First-principles data

At the r2SCAN+U level, CaLaGaTiO6 (space group Pc) shows a bulk modulus K of 189 GPa.